Computed values

the aqueous cleavage of the Ta-O bond of TaO(OH)2-OTaO(OH)2 (a cluster model of Ta2O5) by acid hydrolysis with H3O⁺, 2 further explicit waters, etchant at 1 mol/L, hydrolysis | PBE0-D3(BJ)/SMD//B3LYP-D4 (remark: this method missed its lab check; the change with temperature is unreliable; rough, as its top isn't a saddle; the metal has fewer neighbors than in many solids, so may react far more easily than its film; the metal may hold too few waters; ωB97M-V's barriers on metals are below measured ones; forms with a further bridge, which can be much lower, were left out) | log10 of the Eyring rate per bond in s⁻¹ (80 °C, 1 mol/L of etchant): 5.7 | log10 of the Eyring rate per bond in s⁻¹ (160 °C, 1 mol/L of etchant): 7.0
aqueous cleavage of the Si-O bond of Si(OH)3-OPO(OH)2 (a cluster model of phosphosilicate glass) by HF with H3PO4, associative reaction path, 1 M etchant as a preformed complex, 3 added explicit waters | r2SCAN-D4/SMD//B3LYP-D4 (remark: this method missed its lab check; the change with temperature is unreliable) | log10 of the Eyring rate per bond in s⁻¹ (80 °C, 1 mol/L of preassociated etchant): 7.1 | log10 of the Eyring rate per bond in s⁻¹ (160 °C, 1 mol/L of preassociated etchant): 6.6
aqueous-phase Si–H bond breaking induced by OH⁻ in the SiH(GeH3)(OH)–H cluster representing SiGe, extra explicit waters: 3, etchant: 1 M, mechanism: associative | r2SCAN-D4/SMD//B3LYP-D4 (remark: this method missed its lab check; the change with temperature is unreliable) | log10 of the Eyring rate per bond in s⁻¹ (80 °C, 1 mol/L of etchant): 4.5
the aqueous cleavage of the V-O bond of VO(OH)2-OVO(OH)2 (a cluster model of V2O5) by water, 3 further explicit waters, in pure water, hydrolysis | LC-ωPBE-D3(BJ)/SMD//B3LYP-D4 (remark: this method missed its lab check; the change with temperature is unreliable; the metal has fewer neighbors than in many solids, so may react far more easily than its film; the metal may hold too few waters; ωB97M-V's barriers on metals are below measured ones; forms with a further bridge, which can be much lower, were left out) | log10 of the Eyring rate per bond in s⁻¹ (80 °C, in pure water): 4.4 | log10 of the Eyring rate per bond in s⁻¹ (160 °C, in pure water): 4.1
the aqueous cleavage of the Ge-Ge bond of GeH(OH)2-GeH3 (a cluster model of germanium) by acid hydrolysis with H3O⁺, 3 further explicit waters, etchant at 1 mol/L, direct path with no adduct | LC-ωPBE-D3(BJ)/SMD//B3LYP-D4 (remark: this method missed its lab check; the change with temperature is unreliable; probably too high, as the hydronium must stay beside the bond; ωB97M-V's barriers for Ge and SiGe are far above those from measured etch rates) | log10 of the Eyring rate per bond in s⁻¹ (80 °C, 1 mol/L of etchant): -19.9 | log10 of the Eyring rate per bond in s⁻¹ (160 °C, 1 mol/L of etchant): -16.0
aqueous cleavage of the In-O bond of In(OH)2(H2O)-OZn(OH)(H2O)2 (a cluster model of an oxide of In, Ga, Zn or Sn, such as IGZO or ITO) by water, pure-water hydrolysis, 3 explicit water molecules added | LC-ωPBE-D3(BJ)/SMD//B3LYP-D4 (remark: this method missed its lab check; the change with temperature is unreliable; the metal has fewer neighbors than in many solids, so may react far more easily than its film; the metal may hold too few waters; ωB97M-V's barriers on metals are below measured ones; forms with a further bridge, which can be much lower, were left out) | log10 of the Eyring rate per bond in s⁻¹ (80 °C, in pure water): 7.3 | log10 of the Eyring rate per bond in s⁻¹ (160 °C, in pure water): 6.7
aqueous Ti–N bond cleavage by H2O in TiF3-NHTi(OH)3 (oxidized Ti nitride surface cluster), pure-water hydrolysis, 3 explicit water molecules added | r2SCAN-D4/SMD//B3LYP-D4 (remark: this method missed its lab check; the change with temperature is unreliable; the metal has fewer neighbors than in many solids, so may react far more easily than its film; the metal may hold too few waters; ωB97M-V's barriers on metals are below measured ones; forms with a further bridge, which can be much lower, were left out) | log10 of the Eyring rate per bond in s⁻¹ (80 °C, in pure water): 8.5 | log10 of the Eyring rate per bond in s⁻¹ (160 °C, in pure water): 9.5
aqueous H2O2/F⁻ oxidation of the Si-Ge bond in a SiH(OH)2-GeH3 cluster representing SiGe, 3 more explicit waters, c(etchant) = 1 mol/L, etchant preassembled, oxidation in multiple steps | ωB97M-V/C-PCM//B3LYP-D4 (remark: this method missed its lab check; the change with temperature is unreliable; ωB97M-V's barriers for Ge and SiGe are far above those from measured etch rates) | log10 of the Eyring rate per bond in s⁻¹ (80 °C, 1 mol/L of preassociated etchant): 4.8
the aqueous cleavage of the Si-N bond of Si(NH2)(OH)2-NHSiH3 (a cluster model of silicon nitride) by water (helped by NH3), 3 further explicit waters, etchant at 1 mol/L, associative path | PBE0-D3(BJ)/SMD//B3LYP-D4 (remark: this method missed its lab check; the change with temperature is unreliable; ωB97M-V's Si-N barriers are far below those from measured etch rates) | log10 of the Eyring rate per bond in s⁻¹ (80 °C, 1 mol/L of etchant): 4.0
the aqueous cleavage of the Si-O bond of Si(OSiH3)(OH)2-OSiH3 (a cluster model of SiO2) by H3PO4, 4 further explicit waters, etchant at 1 mol/L, associative path | PBE0-D3(BJ)/SMD//B3LYP-D4 (remark: this method missed its lab check; the change with temperature is unreliable) | log10 of the Eyring rate per bond in s⁻¹ (80 °C, 1 mol/L of etchant): 1.1 | log10 of the Eyring rate per bond in s⁻¹ (160 °C, 1 mol/L of etchant): 1.2
the aqueous cleavage of the Ge-Ge bond of Ge(GeH3)(OH)2-GeH3 (a cluster model of germanium) by water, 4 further explicit waters, in pure water, associative path | r2SCAN-D4/SMD//B3LYP-D4 (remark: this method missed its lab check; the change with temperature is unreliable; ωB97M-V's barriers for Ge and SiGe are far above those from measured etch rates) | log10 of the Eyring rate per bond in s⁻¹ (80 °C, in pure water): -6.2 | log10 of the Eyring rate per bond in s⁻¹ (160 °C, in pure water): -4.6
the aqueous cleavage of the Si-N bond of Si(NH2)3-NH2 (a cluster model of silicon nitride) by F⁻, 4 further explicit waters, etchant at 1 mol/L, associative path | ωB97M-V/C-PCM//B3LYP-D4 (remark: this method missed its lab check; the change with temperature is unreliable; ωB97M-V's Si-N barriers are far below those from measured etch rates) | log10 of the Eyring rate per bond in s⁻¹ (80 °C, 1 mol/L of etchant): 2.2
the aqueous oxidation of the Ge-Ge bond of Ge(GeH3)2(OH)-GeH3 (a cluster model of germanium) by H2SO5, 3 further explicit waters, etchant at 1 mol/L, its parts already together, one-step oxidation | LC-ωPBE-D3(BJ)/SMD//B3LYP-D4 (remark: this method missed its lab check; the change with temperature is unreliable; B3LYP-D4 and ωB97M-V disagree, so the saddle may be misplaced; ωB97M-V's barriers for Ge and SiGe are far above those from measured etch rates) | log10 of the Eyring rate per bond in s⁻¹ (80 °C, 1 mol/L of preassociated etchant): -7.7 | log10 of the Eyring rate per bond in s⁻¹ (130 °C, 1 mol/L of preassociated etchant): -6.3
the aqueous cleavage of the Ge-O bond of Ge(OH)3-OH by F⁻, 3 further explicit waters, etchant at 1 mol/L, associative path | ωB97M-V/SMD//B3LYP-D4 (remark: this method missed its lab check; the change with temperature is unreliable) | log10 of the Eyring rate per bond in s⁻¹ (80 °C, 1 mol/L of etchant): 0.6
the aqueous cleavage of the In-As bond of In(OH)2(H2O)-AsH2 (a cluster model of InAs) by acetic acid, 3 further explicit waters, etchant at 1 mol/L, a path on which the metal first binds the new group | ωB97M-V/C-PCM//B3LYP-D4 (remark: this method missed its lab check; the change with temperature is unreliable; the metal has fewer neighbors than in many solids, so may react far more easily than its film; the metal may hold too few waters; ωB97M-V's barriers on metals are below measured ones) | log10 of the Eyring rate per bond in s⁻¹ (80 °C, 1 mol/L of etchant): -5.1
H2O2 oxidation of the Si–H bond of the Si model cluster SiH(SiH3)2–H in water, [etchant] = 1 mol/L, no additional explicit waters, single-step oxidation | PBE0-D3(BJ)/SMD//B3LYP-D4 (remark: this method missed its lab check; the change with temperature is unreliable; another saddle is lower in this method) | log10 of the Eyring rate per bond in s⁻¹ (80 °C, 1 mol/L of etchant): -13.0